Calculated properties

[r²SCAN] SrLaAu2P2 (strontium lanthanum gold phosphide) (space group P-3m1), -2.4% [11-20] uniaxial strain: a-axis lattice constant = 4.298 Å, c-axis lattice parameter = 8.638 Å, mass density = 8.341 g/cm³, mean nearest-neighbour distance = 2.715 Å, minimum first-shell coordination distance d_min of La = 3.189 Å, longest La–neighbour distance in the first coordination sphere = 3.316 Å
[r²SCAN] K2HfF4Cl2 (space group C2/m): a-axis lattice constant = 12.02 Å, lattice constant b = 6.044 Å, c-axis lattice parameter = 5.079 Å, mass density = 3.644 g/cm³, mean nearest-neighbour distance = 2.259 Å, lattice angle β of the conventional cell = 94.13 deg
[GGA-PBEsol] intermetallic WTi4 (space group C2/m), at the lattice parameters of WMo4 (remark: without LO-TO splitting): highest phonon wavenumber at q = 0 (without LO–TO splitting) = 249 cm⁻¹
[GGA-PBEsol] Rb2KTcO4 (rubidium potassium technetium oxide) (space group I-4): c33 = 26.87 GPa, c44 = 10.34 GPa, Poisson's ratio (Hill) = 0.333, speed of sound (longitudinal, polycrystalline) = 3.441 km/s, S-wave velocity of the polycrystalline material = 1.720 km/s, elastic Debye temperature θ_D = 212.0 K
[HSE06+D3(BJ)] AuBiOSe (space group P4/nmm): cell volume per atom = 17.9 A^3/atom
[HSE] Sc2In2YN5 (space group C2/m): calculated lowest direct bandgap = 2.588 eV
[HSE] LiAgPbF6 (space group P312): formation energy from the elements = -1.98 eV per atom
[GGA-PBEsol] InGa3N4 (indium gallium nitride) (space group Cm): bulk elastic modulus = 170 GPa
[r²SCAN] CdBi2HfO6 (cadmium bismuth hafnium oxide) (space group R3): static ε_r = 33.3
[r²SCAN] YAlO3 (yttrium aluminum oxide) (space group Pnma), +1.2% [100] uniaxial strain: static ε_r = 16.7; vs experiment: unstrained YAlO3 (Pnma): static permittivity 16 (300 K, at 10 GHz)
[Stillinger-Weber (force field)] HgCdSTe (space group R3m) (remark: without LO-TO splitting): highest phonon wavenumber at q = 0 (without LO–TO splitting) = 348 cm⁻¹
[PET-OMat-S (machine-learned potential)] VCo3Si4 (space group R3): lowest zone-centre optic mode frequency (negative when imaginary) = 149.7 cm⁻¹
[MACE-MPA-0+D3(BJ) (machine-learned potential)] IBrCl2 (space group P-1) (remark: doubtful: it relaxed to a cell whose proportions differ from the given one's by over 8%): bulk elastic modulus = 8 GPa
[HISS] B20 MnSi (space group P2_13): calculated VBM–CBM gap = 0.00 eV; vs experiment: band gap 0 eV (a metal, no gap)
[HSE] CsNaTe (cesium sodium telluride) (space group P-6m2): c13 = 4.50 GPa, c33 = 20.50 GPa, c44 = 5.32 GPa, Poisson's ratio (Hill) = 0.272, speed of sound (longitudinal, polycrystalline) = 2.578 km/s, S-wave velocity of the polycrystalline material = 1.443 km/s
[r²SCAN] ScSb2O4Cl (space group P4/mmm): reciprocal of the direction-averaged inverse hole effective mass = 0.739 m_0
[BEEF-vdW] intermetallic Rh2AuZn3 (space group Cmmm): calculated VBM–CBM gap = 0.00 eV
[r²SCAN] Hf4Ti4BiAsSb2 (space group Amm2): formation energy from the elements = -0.55 eV per atom
[r²SCAN] CoNiZn2 (space group P4/mmm) (remark: without LO-TO splitting): highest phonon wavenumber at q = 0 (without LO–TO splitting) = 264 cm⁻¹
[MACE-MPA-0 (machine-learned potential)] Sr3Ti2ZrO9 (space group P-3m1): c44 = 101.7 GPa, Poisson's ratio (Hill) = 0.253, speed of sound (longitudinal, polycrystalline) = 7.566 km/s, S-wave velocity of the polycrystalline material = 4.353 km/s, elastic Debye temperature θ_D = 611.0 K
[MACE-MPA-0 (machine-learned potential)] intermetallic Ta2NbNi (space group P4/mmm): formation energy from the elements = -0.07 eV per atom
[PBEsol+DMFT] intermetallic IrRu (space group Pm-3m): long-time d-shell moment in the paramagnet (maximum over sites) = 0.539 μB, largest instantaneous d-shell magnetic moment = 1.675 μB, quasiparticle mass enhancement = 1.333
[r²SCAN] NiPdZn2As2 (nickel palladium zinc arsenide) (space group P-4m2): average DOS within approximately ±0.2 eV of the Fermi level = 0.324 states/eV per atom
[DD-RSH-CAM] KAgZnS2 (potassium silver zinc sulfide) (space group P2/c), at the lattice parameters of KAgCdS2: calculated VBM–CBM gap = 3.81 eV
[r²SCAN] Cu2ZnI2Cl2 (space group Cmm2): mass density = 4.645 g/cm³, mean nearest-neighbour distance = 2.408 Å, a-axis lattice constant = 8.126 Å, lattice constant b = 8.502 Å, c-axis lattice parameter = 5.352 Å, average distance from I to its 3 nearest neighbors = 2.590 Å
[GGA-PBEsol] CsRb3H4Se4 (space group P1), -1% [100] uniaxial strain: cell volume per atom = 29.1 A^3/atom
[LDA] Hf4N (hafnium nitride) (space group Pm-3m): lowest zone-centre optic mode frequency (negative when imaginary) = 123.6 cm⁻¹
[r2SCAN+D3(BJ)] Ca2Cu3Sb (calcium copper antimonide) (space group R-3m), at the lattice parameters of Ca2Pd3Sb: calculated VBM–CBM gap = 0.00 eV
[LDA (VWN)] NbSnPtS6 (niobium tin platinum sulfide) (space group P3m1): calculated VBM–CBM gap = 0.00 eV
[rev-vdW-DF2] Mg2SCl2 (space group R-3m): c33 = 34.27 GPa, c44 = 8.30 GPa, Poisson's ratio (Hill) = 0.250
[AM05] intermetallic SrPd2Al3 (space group P6/mmm), at the lattice parameters of SrCu2Al3: average DOS within approximately ±0.2 eV of the Fermi level = 0.603 states/eV per atom
[WC] RbAuC2 (rubidium gold carbide) (space group P4/mmm), -4.5% [001] uniaxial strain: E(ε) − E(0) = 80.94 meV atom⁻¹, axial stress under uniaxial loading (tensile positive) = -24.31 GPa